MgZn3S4 (I-42m) by r²SCAN+rVV10 -> K_0 75 GPa
Cd4OS3 (Pmn21), (120) surface by r2SCAN -> specific surface energy 0.5 J/m2
rubidium thallium mercury chloride (RbTlHg₂Cl₆) (P4/mmm) by HSEsol -> calculated energy band gap 2.8 eV
Sr₃LaAgMn₂O₉(101̄0) surface (P321) by r2SCAN -> ionisation energy 5.2 eV
HfGeBr4Cl2 (Cm), (110) surface by r2SCAN -> specific surface energy 0.0 J/m2
Ag-Hg-In compound Ag₃Hg₂In (P2/c) by PBEsol -> K_0 89 GPa
MgGa₂SiN₄(110) surface (I4̄2m) by r2SCAN -> specific surface energy 2.1 J/m2
hexagonal OsB, spin-unpolarized by r2SCAN -> E_f -0.3 eV per atom